First-principles data

1. FeB-type HfSi, isolated Zn solute atom: DFT (r2SCAN) heat of solution of Zn on Si's site -0.15 eV, heat of solution of Zn on Si's site at saturation -0.05 eV, change of volume by one atom of Zn on Si's site 2.5 Å³, binding energy of Zn on Si's site with a vacancy -0.58 eV
2. chalcopyrite MgGeAs2: DFT (r2SCAN) density 4.16 g/cm³, energy above competing phases 7 meV/atom, cohesive energy 3.19 eV/atom